DFT results

ordered In0.5Ga0.5S (Cm), freestanding sheet, 1-layer by r2SCAN+D3(BJ) (remark: doubtful) => ionization energy 5.81 eV
InRbPo (110) (Cmcm), 8.9 Å thin film by HSE03 (remark: doubtful: this k-mesh is coarse for a metal) => ionization energy 4.22 eV
In5N2AsSb2 (010) (Cm), 4.0 Å thin film by HSE06 => ionization energy 5.52 eV
ordered Cs0.5Rb0.5HCl2 (100) (I422), 3.6 Å thin film by LDA => ionization energy 7.03 eV
TlRbI2 (11-20) (R3m), 9.8 Å thin film by HSE06 => ionization energy 5.66 eV
Pb5SSe3Te (Cm), (010) surface, 8.7 Å film by r2SCAN => ionization energy 4.84 eV
GeO, freestanding sheet by LDA => ionization energy 5.87 eV
Ba2AuP (R-3m), (11-20) surface, 4.6 Å film by HSE06 => ionization energy 3.49 eV
β-Ca3N2 (10-10), 7.1 Å thin film by PBEsol => ionization energy 2.23 eV
Ta2S3 (110) (P2_1/m), 5.7 Å thin film by r2SCAN+SOC => ionization energy 4.57 eV
SnCs2BrI3 (100) (Immm), 14.4 Å thin film by r2SCAN+D3(BJ) => ionization energy 4.56 eV
K2Ag2GeSe4 (Fddd), (010) surface, 13.7 Å film by PBEsol+D3(BJ) => ionization energy 5.04 eV